Calculated properties

crystal	space group	method	shear modulus (Hill average) [GPa]	Young's modulus (Hill average) [GPa]	Poisson's ratio (Hill average)	longitudinal speed of sound in a polycrystal [km/s]	transverse speed of sound in a polycrystal [km/s]	elastic Debye temperature [K]
Fe3Au5CoNi	Pm	EAM (force field)	44.15	121.2	0.372	3.814	1.719	238.8